At the r2SCAN ΔSCF on r2SCAN+rVV10 geometries level, a Cl atom (in Cl4Ta; bonded to Ta, and to Ti of the surface; one of 4 alike) of the adsorbed product of the step TaCl5 → TaCl4* + Cl* on pristine TiN (100) facet (adsorbate coverage of 0.86 per nm²) (remark: not checked against measurements; the product may have lower forms) shows a ΔEB(Cl 2p3/2) + Φ(adsorbate-free surface), relative to the average over 5 Cl bonded to Ta in gaseous TaCl5 of -3.76 eV, an initial-state part of the Cl 2p3/2 shift (relative to Cl bonded to Ta in gaseous TaCl5, a mean over 5 such atoms, after adding the adsorbate-free surface's work function) of -1.61 eV and a final-state (screening) part of the Cl 2p3/2 shift (relative to Cl bonded to Ta in gaseous TaCl5, a mean over 5 such atoms, after adding the adsorbate-free surface's work function) of -2.15 eV.